| formula | space group | system | theory | remark | net magnetic moment μ [μB/atom] | lab value |
|---|---|---|---|---|---|---|
| SnReSe4 | C2/m | - | DFT (r2SCAN) | - | 0.4 | - |
| iron cobalt germanide (Fe$_{3}$Co$_{4}$Ge$_{2}$) | P-3m1 | - | HISS | - | 1.7 | - |
| PtNi3 | I4/mmm | - | PBEsol+SOC | - | 0.6 | Ni0.75Pt0.25 (alloy): saturation moment per atom = 0.44 μB |
| PrPd2In | Fm-3m | - | PBEsol+SOC | - | 0.5 | - |
| lithium chromium sulfide (LiCrS$_{2}$) | P-3m1 | - | DFT (LDA) | not the ground state | 0.7 | - |
| FeNi3 | I4/mmm | on the lattice of FePd3 | DFT (PBEsol) | - | 1.2 | unstrained FeNi3 (Cu3Au type, Pm-3m): saturation moment per atom = 1.2 μB (0 K, ordered state) |
| FePdNi | P-6m2 | - | AM05 | - | 1.3 | - |
| Mo4ReS9Te | Cm | - | mBEEF | - | 0.0 | - |
| titanium manganese oxide (TiMnO$_{4}$) | P2$_{1}$/c | - | DFT (r2SCAN) | - | 0.0 | - |
| Ni-Mg compound Ni$_{7}$Mg | Fm-3m | biaxially strained by -0.5% in the (001) plane | DFT (PBEsol) | doubtful | 0.4 | - |
| Mn-Ni-Ga compound Mn$_{2}$NiGa$_{3}$ | P4/mmm | - | WC | - | 0.7 | - |
| Ru-Cu-Al compound RuCu$_{5}$Al$_{4}$ | P3m1 | - | DFT (PBEsol) | - | 0.1 | - |
| gadolinium indium oxide (Gd$_{3}$In$_{5}$O$_{12}$) | Ia-3d | - | DFT (PBEsol) | - | 1.1 | - |
| Ni3Cd | I4/mmm | - | WC | - | 0.2 | - |
| NbReS3Se | P3m1 | - | hybrid DFT (HSE06) | - | 0.2 | - |
| Eu3ScPt4 | P4/mmm | - | HSE03 | - | 2.6 | - |